Calculated properties

Formula	Case	Method	Remark	Result
thermal ALD of Mo on Mo(321) from MoOCl4, then H2	doses: 10 Pa for 2 s then 100 Pa for 10 s, with 5 s purges	a mean-field microkinetic model on rev-vdW-DF2 (worse than guessing on published processes)	this model missed its lab check; every site acts as a step edge in the model; saturation is unsure, as dense layers rebuild the surface; no growth of Mo, with solid MoCl2 favoured; that may be false, as this functional puts deposition too far uphill; not yet steady	net growth per cycle (GPC) of Mo at 100 °C 0.00 atoms/nm²
thermal ALD of MoSi2 on Si-terminated tetragonal MoSi2(112) from MoI4, then SiH4	doses: 10 Pa for 2 s then 100 Pa for 10 s, with 5 s purges	a mean-field microkinetic model on optB88-vdW//rev-vdW-DF2 (worse than guessing on published processes)	this model missed its lab check; growth from the precursor alone may be false; saturation is unsure, as dense layers rebuild the surface; self-limited growth, off the film's composition; the amount may depend on the film's assumed reach	net growth per cycle (GPC) of Mo at 300 °C 6.2 atoms/nm²; net growth per cycle (GPC) of Si at 300 °C 5.4 atoms/nm²
Mo(PF₃)₆/Si₂H₆ thermal ALD of Mo₃Si (Mo(PF₃)₆ dosed first) on Si-terminated Mo₃Si(110)	doses: 10 Pa for 2 s then 100 Pa for 10 s, with 5 s purges	a mean-field microkinetic model on optB88-vdW//rev-vdW-DF2 (worse than guessing on published processes)	this model missed its lab check; no growth of Mo3Si; that may be false, as this functional puts deposition too far uphill	net growth per cycle (GPC) of Mo at 100 °C 0.00 atoms/nm²; net growth per cycle (GPC) of Si at 100 °C 0.00 atoms/nm²; net growth per cycle (GPC) of Mo at 200 °C 0.00 atoms/nm²; net growth per cycle (GPC) of Si at 200 °C 0.00 atoms/nm²; net growth per cycle (GPC) of Mo at 300 °C 0.00 atoms/nm²; net growth per cycle (GPC) of Si at 300 °C 0.00 atoms/nm²